{"formula": "ferroelectric orthorhombic hafnium oxide", "case": "Al–H defect pair (Al_Hf–Hᵢ)", "xc": "HSE", "remark": "the host may rearrange around Al_Hf(+1)", "binding energy (positive if they attract) (Fermi level at the host's own trapped hole's level) [eV]": 0.12}